We ran HSE06 on r²SCAN geometries on an O atom (bonded to 1 In, 1 Ga and 1 Zn at 1.84 to 2.19 Å) in non-crystalline In–Ga–Zn oxide with [In]:[Ga]:[Zn] = 2:3:1 (pristine structure from quench run 8) (remark: such values missed their lab check; a learned potential made the glass) and found that its ¹⁷O quadrupole coupling constant (C_Q) is 4.18 MHz.
We ran LAK on r²SCAN geometries on an O atom (bonded to 3 In and 1 Ga; 3.53 Å from the defect) at interstitial H (charge -1; as a hydroxyl; nearest metals Ga at 2.5 Å, In at 2.6 Å, In at 2.7 Å, Ga at 2.8 Å and In at 3.5 Å) in amorphous In-Ga oxide (In:Ga = 2:1) (remark: such values missed their lab check; a learned potential made the glass; it may ionize in a larger cell; metals trap two of the electrons, and in HSE06 such forms are almost never as stable as charge +1) and found that its ¹⁷O quadrupole coupling constant (C_Q) is 2.38 MHz.
When an O atom (bonded to 3 Ga; 2.55 Å from the defect) at interstitial H (charge -1; as H on metal; nearest metals Ga at 1.7 Å, Ga at 1.8 Å, Ga at 2.8 Å, Ga at 3.0 Å and Ga at 3.6 Å) in amorphous Ga-Zn oxide (Ga:Zn = 5:1) is calculated with DFT (r2SCAN) (remark: such values missed their lab check; a learned potential made the glass; usually not the lowest form at this charge; includes a lasting rearrangement of the glass), the ¹⁷O quadrupole coupling constant (C_Q) is 4.68 MHz and the quadrupole asymmetry parameter η is 0.65.
We ran DFT (r2SCAN) on an O atom (bonded to 1 Ga and 3 Zn at 1.87 to 2.04 Å) in amorphous gallium-zinc oxide (1:5 Ga:Zn) (pristine structure from quench run 7) (remark: such values missed their lab check; a learned potential made the glass; the sign means little, as η is near 1) and found that its ¹⁷O quadrupole coupling constant (C_Q) is -1.68 MHz and its quadrupole asymmetry parameter η is 0.94.
We ran HSE06 on r²SCAN geometries on an O atom (bonded to 2 Ga and 1 Zn; 2.78 Å from the defect) at interstitial H (charge -1; as a hydroxyl; nearest metals Ga at 2.3 Å, Zn at 2.4 Å, Ga at 2.5 Å, Ga at 2.5 Å and Zn at 2.7 Å) in amorphous gallium-zinc oxide (2:1 Ga:Zn) (remark: such values missed their lab check; a learned potential made the glass; metals trap two of the electrons; includes a lasting rearrangement of the glass) and found that its ¹⁷O quadrupole coupling constant (C_Q) is 5.22 MHz.
When an O atom (bonded to 1 Ga and 3 Zn; to 1 Ga and 2 Zn without the defect; 3.11 Å from the defect) at an O vacancy (charge +2; the missing O was bonded to 1 In, 1 Ga and 1 Zn; nearest metals Ga at 2.0 Å, Zn at 2.3 Å, In at 2.8 Å, Ga at 3.1 Å and Zn at 3.1 Å) in amorphous In-Ga-Zn oxide (In:Ga:Zn = 1:4:1) is calculated with LAK on r²SCAN geometries (remark: such values missed their lab check; a learned potential made the glass; includes a lasting rearrangement of the glass), the ¹⁷O quadrupole coupling constant (C_Q) is -2.42 MHz.
When an O atom (bonded to 2 In and 1 Ga at 2.00 to 2.13 Å) in amorphous indium-gallium oxide (1:1 In:Ga) (pristine structure from quench run 7) is calculated with HSE06 on r²SCAN geometries (remark: such values missed their lab check; a learned potential made the glass), the ¹⁷O quadrupole coupling constant (C_Q) is 3.87 MHz.
When an O atom (bonded to 1 In and 2 Ga at 1.81 to 2.25 Å) in amorphous indium-gallium oxide (1:5 In:Ga) (pristine structure from quench run 8) is calculated with DFT (r2SCAN) (remark: such values missed their lab check; a learned potential made the glass), the ¹⁷O quadrupole coupling constant (C_Q) is 5.33 MHz and the quadrupole asymmetry parameter η is 0.52.
When an O atom (bonded to 3 In; 3.15 Å from the defect) at an O vacancy (charge +2; the missing O was bonded to 3 Ga; nearest metals Ga at 2.0 Å, Ga at 2.1 Å, Ga at 2.2 Å, In at 3.2 Å and Ga at 3.7 Å) in amorphous In-Ga oxide (In:Ga = 1:2) is calculated with DFT (r2SCAN) (remark: such values missed their lab check; a learned potential made the glass; includes a lasting rearrangement of the glass), the ¹⁷O quadrupole coupling constant (C_Q) is 5.43 MHz and the quadrupole asymmetry parameter η is 0.81.
We ran HSE06 on r²SCAN geometries on an O atom (bonded to 3 Ga; 3.12 Å from the defect) at an O vacancy (charge +2; the missing O was bonded to 2 Ga and 2 Zn; nearest metals Ga at 1.7 Å, Zn at 2.1 Å, Ga at 2.5 Å, Zn at 2.7 Å and Ga at 3.1 Å) in amorphous InGaZnO<sub>4</sub> with a low mass density of 4.75 g cm⁻³ (remark: such values missed their lab check; a learned potential made the glass; includes a lasting rearrangement of the glass) and found that its ¹⁷O quadrupole coupling constant (C_Q) is 4.72 MHz.
We ran DFT (r2SCAN) on an O atom (bonded to 1 In, 1 Ga and 2 Zn; 2.51 Å from the defect) at interstitial H (charge -1; as H on metal; nearest metals Zn at 1.7 Å, In at 2.0 Å, Ga at 3.0 Å, In at 3.3 Å and Zn at 3.4 Å) in non-crystalline In–Ga–Zn oxide with [In]:[Ga]:[Zn] = 3:2:1 (remark: such values missed their lab check; a learned potential made the glass; usually not the lowest form at this charge; includes a lasting rearrangement of the glass) and found that its ¹⁷O quadrupole coupling constant (C_Q) is -3.44 MHz and its quadrupole asymmetry parameter η is 0.67.
When an O atom (bonded to 4 In; to 3 In without the defect; 3.26 Å from the defect) at an O vacancy with one H 3.6 Å away (charge -1; as H on metal; the missing O was bonded to 3 In and 1 Ga; the metals nearest to the vacant site are Ga at 1.3 Å, In at 1.7 Å, In at 2.6 Å, In at 2.6 Å and In at 3.7 Å) in amorphous indium-gallium oxide (3:1 In:Ga) is calculated with HSE06 on r²SCAN geometries (remark: such values missed their lab check; a learned potential made the glass; metals trap two of the electrons, and in HSE06 such forms are almost never as stable as charge +1), the ¹⁷O quadrupole coupling constant (C_Q) is -3.07 MHz.
We ran HSE06 on r²SCAN geometries on an O atom (bonded to 3 Zn at 1.83 to 1.91 Å) in non-crystalline In–Ga–Zn oxide with [In]:[Ga]:[Zn] = 1:1:2 (pristine structure from quench run 7) (remark: such values missed their lab check; a learned potential made the glass) and found that its ¹⁷O quadrupole coupling constant (C_Q) is 4.19 MHz.
When an O atom (bonded to 3 In and 2 Zn; to 2 In and 2 Zn without the defect; 3.89 Å from the defect) at an O vacancy (charge +2; the missing O was bonded to 4 In and 1 Zn; nearest metals In at 2.3 Å, In at 2.3 Å, Zn at 2.4 Å, In at 2.4 Å and In at 2.5 Å) in amorphous indium-zinc oxide (2:1 In:Zn) is calculated with HSE06 on r²SCAN geometries (remark: such values missed their lab check; a learned potential made the glass), the ¹⁷O quadrupole coupling constant (C_Q) is -1.15 MHz.
When an O atom (bonded to 1 Ga and 3 Zn; 3.50 Å from the defect) at an O vacancy (charge +2; the missing O was bonded to 4 Zn; nearest metals Zn at 2.4 Å, Zn at 2.8 Å, Zn at 3.0 Å, Zn at 3.1 Å and Ga at 3.6 Å) in amorphous In-Ga-Zn oxide (In:Ga:Zn = 1:3:6) is calculated with LAK on r²SCAN geometries (remark: such values missed their lab check; a learned potential made the glass; includes a lasting rearrangement of the glass), the ¹⁷O quadrupole coupling constant (C_Q) is -2.37 MHz.
We ran LAK on r²SCAN geometries on an O atom (bonded to 2 In and 2 Zn; 3.20 Å from the defect) at interstitial H (charge -1; as a hydroxyl; nearest metals Zn at 2.5 Å, Zn at 2.6 Å, Zn at 2.7 Å, In at 2.9 Å and Zn at 3.2 Å) in amorphous indium-zinc oxide (1:1 In:Zn) (remark: such values missed their lab check; a learned potential made the glass; it may ionize in a larger cell; metals trap two of the electrons, and in HSE06 such forms are almost never as stable as charge +1) and found that its ¹⁷O quadrupole coupling constant (C_Q) is 2.35 MHz.
We ran LAK on r²SCAN geometries on an O atom (bonded to 1 In and 3 Zn; 3.12 Å from the defect) at an O vacancy with one H 3.2 Å away (charge -1; as H on metal; the missing O was bonded to 4 Zn; the metals nearest to the vacant site are Zn at 1.5 Å, Zn at 1.6 Å, Zn at 2.0 Å, Zn at 2.7 Å and Zn at 3.2 Å) in amorphous indium-zinc oxide (1:3 In:Zn) (remark: such values missed their lab check; a learned potential made the glass; it may ionize in a larger cell; metals trap two of the electrons, and in HSE06 such forms are almost never as stable as charge +1) and found that its ¹⁷O quadrupole coupling constant (C_Q) is -3.27 MHz.
When an O atom (bonded to 3 In; 2.11 Å from the defect) at interstitial H (charge +1; as a hydroxyl; nearest metals In at 2.5 Å, In at 2.6 Å, In at 2.7 Å, In at 2.8 Å and In at 3.2 Å) in amorphous indium-zinc oxide (5:1 In:Zn) is calculated with LAK on r²SCAN geometries (remark: such values missed their lab check; a learned potential made the glass; the sign means little, as η is near 1), the ¹⁷O quadrupole coupling constant (C_Q) is 2.53 MHz.
We ran HSE06 on r²SCAN geometries on an O atom (bonded to 4 In; to 3 In and 1 Zn without the defect; 3.90 Å from the defect) at an O vacancy (charge +2; the missing O was bonded to 2 In and 2 Zn; nearest metals In at 2.1 Å, Zn at 2.4 Å, In at 2.5 Å, Zn at 2.7 Å and Zn at 2.9 Å) in non-crystalline In–Ga–Zn oxide with [In]:[Ga]:[Zn] = 5:1:3 (remark: such values missed their lab check; a learned potential made the glass; includes a lasting rearrangement of the glass) and found that its ¹⁷O quadrupole coupling constant (C_Q) is 3.11 MHz.
When an O atom (bonded to 4 In at 2.14 to 2.24 Å) in a-In<sub>2</sub>O<sub>3</sub> (pristine structure from quench run 7) is calculated with HSE06 on r²SCAN geometries (remark: such values missed their lab check; a learned potential made the glass; the sign means little, as η is near 1), the ¹⁷O quadrupole coupling constant (C_Q) is -1.74 MHz.
When an O atom (bonded to 2 Ga and 1 Zn; 3.91 Å from the defect) at an O vacancy holding two H (charge +2; as one H on metal and a hydroxyl; the missing O was bonded to 2 Ga and 1 Zn; nearest metals Ga at 1.7 Å, Ga at 1.9 Å, Zn at 2.3 Å, Zn at 2.7 Å and Ga at 3.4 Å) in amorphous Ga-Zn oxide (Ga:Zn = 1:1) is calculated with HSE06 on r²SCAN geometries (remark: such values missed their lab check; a learned potential made the glass), the ¹⁷O quadrupole coupling constant (C_Q) is 5.18 MHz.
When an O atom (neighbours Ga at 1.87 Å (which has 4 O), Zn at 2.03 Å (4 O), In at 2.06 Å (3 O), Zn at 2.17 Å (4 O); 3.27 Å from the defect) at an O vacancy (charge +2; the missing O was bonded to 2 In and 2 Zn; nearest metals In at 2.4 Å, In at 2.4 Å, Zn at 2.6 Å, Zn at 3.4 Å and Zn at 3.5 Å) in non-crystalline In–Ga–Zn oxide with [In]:[Ga]:[Zn] = 2:1:3 is calculated with LAK on r²SCAN geometries (remark: such values missed their lab check; a learned potential made the glass), the ¹⁷O quadrupole coupling constant (C_Q) is -3.51 MHz and the quadrupole asymmetry parameter η is 0.41.
When an O atom (bonded to 2 In and 2 Zn at 1.97 to 2.23 Å) in amorphous indium-zinc oxide (1:2 In:Zn) (pristine structure from quench run 6) is calculated with DFT (r2SCAN) (remark: such values missed their lab check; a learned potential made the glass), the ¹⁷O quadrupole coupling constant (C_Q) is 2.00 MHz and the quadrupole asymmetry parameter η is 0.79.
When an O atom (bonded to 3 In and 1 Zn; 3.30 Å from the defect) at an O vacancy with one H 2.3 Å away (charge -1; as H on metal; the missing O was bonded to 1 In, 2 Ga and 1 Zn; the metals nearest to the vacant site are Ga at 1.6 Å, In at 1.7 Å, Ga at 2.5 Å, Zn at 2.6 Å and In at 3.7 Å) in non-crystalline In–Ga–Zn oxide with [In]:[Ga]:[Zn] = 1:2:1 is calculated with LAK on r²SCAN geometries (remark: such values missed their lab check; a learned potential made the glass; metals trap two of the electrons, and in HSE06 such forms are almost never as stable as charge +1), the ¹⁷O quadrupole coupling constant (C_Q) is -3.10 MHz.